Simulation summary

single B atom inserted into amorphous Ta$_2$N, in one cell, at the most stable site, with nearby atoms Ta 2.30, Ta 2.33, Ta 2.36, Ta 2.43, Ta 2.44, Ta 2.47, Ta 2.49 Å away, without zero-point energy
functional: DFT (r2SCAN)
remark: not checked against measurements; a learned potential made the glass
solution energy at the most stable site (per atom, from α-rhombohedral B): -1.61 eV